Computed values

We ran r2SCAN+D3(BJ)-ATM on Mg_Al (site 3 of 3) in In2Ga2Al3N7 (Cm) (1 in 6) (remark: doubtful: the moment doesn't fit the electron count, so bands are partly filled on this k-mesh) and found that its net spin magnetic moment per cell is 0.688 μB and its max. atomic spin moment ms is 0.138 μB.
When Ru_Rh in RhBO3 (R-3c) (1 in 8) is calculated with mBJ, the net spin magnetic moment per cell is 1 μB and the max. atomic spin moment ms is 0.848 μB.
When In_Zn in ZnN6 (P1) (1 in 4) is calculated with r2SCAN, the net spin magnetic moment per cell is 1 μB and the max. atomic spin moment ms is 0.202 μB.
When neutral V_In in Rb2LiInF6 (Fm-3m) (40-atom cell) is calculated with PBEsol, the net spin magnetic moment per cell is 3 μB and the max. atomic spin moment ms is 0.352 μB.